At the HSE06 on r2SCAN geometries level, an O atom (bonded to 3 Ga; 2.46 Å from the defect) at interstitial H (charge +1; as a hydroxyl; nearest metals Ga at 2.4 Å, Zn at 2.5 Å, Ga at 2.9 Å, In at 3.0 Å and In at 3.0 Å) in amorphous In-Ga-Zn-O (In:Ga:Zn = 1:3:2) (remark: such values missed their lab check; a learned potential made the glass) shows a nuclear quadrupole coupling constant C_Q of ¹⁷O of 4.81 MHz.